Within HSE, the point defect K_{Ga} in wurtzite GaN (defect charge of -2) is found to have a potassium–nitrogen distance for the 3 closest nitrogen neighbors of 2.36 angstrom, a stretching force constant between potassium and each of its 3 nearest nitrogen atoms of 6.7 eV/Å², a 4th shortest K–N interatomic distance of 2.40 angstrom and a K–N stretching force constant for the 4th nearest N atom of 6.1 eV/Å².